Sr3Ga2O6 in R-3c by GGA-PBEsol → static k value 14